Simulation summary

DFT-PBEsol predicts that a (100)-oriented surface of intermetallic Co3Ag (space group No. 59) (6.2 Å film) has a mean nearest-neighbour (NN) spacing of 2.429 Å, a slab thickness d between the centres of the outermost atoms of 4.606 Å and a minimum distance between any two atoms of 2.362 Å. PBE+D3(BJ) gives an isolated sheet of 1T-TiSe2 (space group No. 164) (1 layer) an electronic DOS in a window of about ±0.2 eV centered on the Fermi energy of 0.304 states/eV per atom.